Calculations on the Si-for-C substitution in the near-interface region of the SiO$_{2}$/4H-SiC(1-100) stack (4H-SiC side of interface 1, depth 5.6 Å, site with 4 Si neighbors) with r²SCAN (remark: one site in one model; shallow levels aren't counted) yield a stable charge state in the p-type limit (E$_{F}$ at the top of the 4H-SiC valence band) of 1 e and a defect charge state with the Fermi level at the conduction band edge of 4H-SiC of 0.00 e.